First-principles data

SevenNet-0 (machine-learned potential) predicts that La2ScFeO6 in #187 (remark: not the ground state) has an incompressibility of 138 GPa.
MACE-MPA-0 (machine-learned potential) predicts that PtSiCSn in #156 has an incompressibility of 105 GPa.